First-principles data

With SevenNet-0 (machine-learned potential), we obtain for intermetallic HfNbTa2Mo4 [#123] an enthalpy of formation of -0.26 eV per atom. Calculations on B1 lithium chloride with WC yield an enthalpy of formation of -1.88 eV per atom. As measured, it has a formation enthalpy of -408.27 kJ/mol (powder, 298.15 K, solution calorimetry). With RPBE, we obtain for zirconium oxysulfide [#119] (remark: doubtful: it includes the strain energy of another functional's geometry) an enthalpy of formation of -1.83 eV per atom. With r2SCAN, we obtain for cesium rubidium iodide (CsRbI2) [#164] an enthalpy of formation of -1.85 eV per atom. Calculations on Zn5S4Se [I-4m2] with PBEsol yield an enthalpy of formation of -0.78 eV per atom. Calculations on indium aluminum antimonide (In3AlSb4) [#156] with RPBE yield an enthalpy of formation of -0.15 eV per atom. Calculations on yttrium cobalt antimonide (Y3Co6Sb5) [#59] with PBE yield an enthalpy of formation of -0.47 eV per atom. With PBE+U, we obtain for sodium manganese palladium oxide (Na3Mn2PdO6) [#12] an enthalpy of formation of -1.73 eV per atom.